Simulation summary

Calculations on KFe₂P₂O₈ (R3̄, #148) with r2SCAN yield a largest atomic moment of 3.69 μB, a magnetisation of 0.00 T and a lead of parallel spins over the best other order of -6 meV per magnetic atom. Calculations on rock-salt YS (Fm-3m) with PBE yield a density of 4.75 g/cm³, an energy above competing phases of -209 meV/atom, a cohesive energy of 5.65 eV/atom and a states at Fermi level of 0.47 per eV per atom. In experiments on it, the density is 4.95 g/cm³. With r²SCAN+rVV10, we obtain for CaSr₃O₄ (Cmmm, #65) a net moment of 0.0 μB/atom. With r²SCAN+D4, we obtain for Se2Br2 (P21/c) a computed least direct gap of 2.10 eV. Calculations on monoclinic ZrLi₂Cl₆ with r2SCAN yield a volume of 24 Å³/atom. Calculations on IrPt₂KS₆ (C2/m, #12) with r2SCAN yield a volume of 25 Å³/atom. With PBE, we obtain for LuSmO₃ (P2₁/m, #11) a density of 8.84 g/cm³ and an energy above competing phases of 74 meV/atom. With r²SCAN+U, we obtain for CrMgO₂ (C2/m, #12) a density of 4.41 g/cm³. With r²SCAN+rVV10, we obtain for MgBaRb₂Br₆ (Fm3̄m, #225) a volume of 37 Å³/atom. With PBE, we obtain for Co₅NaO₈ (F4̄3m, #216) a density of 5.35 g/cm³, an energy above competing phases of 51 meV/atom, a cohesive energy of 4.74 eV/atom and a states at Fermi level of 0.80 per eV per atom. Calculations on Cs₂S₂O₆ (P6₃mc, #186) with r²SCAN+rVV10 yield a net moment of 0.0 μB/atom. With an optimally tuned hybrid (PBE-based), we obtain for alpha-Cs2MoO4 (Pnma) a tuned share of exact exchange at short range of 27.9 % and a spread of the Wannier function that it's tuned on of 3.47 Å². With r²SCAN+rVV10, we obtain for Sn₂Cs₂S₅ (C2/c, #15) an energy of formation of -0.9 eV/atom. With r²SCAN+rVV10, we obtain for ReCl5 (C2/c) a volume of 24 Å³/atom. With r2SCAN, we obtain for TcNbN (P4/nmm, #129) (spin-unpolarized) a volume of 12 Å³/atom. Calculations on NpCrSr₂O₆ (I4/m, #87) with r²SCAN+U yield an energy of formation of -3.2 eV/atom.